Computed values

formula & space group & theory & formation energy from the elements [eV/atom] \\
\hline
lithium thallium molybdenum fluoride (LiTl2MoF6) & Fm-3m & r2SCAN+U & -2.57 \\
NH4N5 (ammonium pentazolate) & Pcca & r2SCAN+rVV10 & 0.00 \\
intermetallic ScRhAgAu & Pmmm & r2SCAN & -0.59 \\
bismuth copper iridium oxide (BiCuIrO6) & Pc & r2SCAN & -0.83 \\
Cs11RbO3 & Pmn21 & r2SCAN+rVV10 & -0.74 \\
Ca2Mn2Ge2N & C2/m & r2SCAN & -0.73 \\
LaAu2Ge2 & I4/mmm & r2SCAN & -0.64 \\
In6 Ir1 S1 Se2 & P1 & r2SCAN+rVV10 & -0.38 \\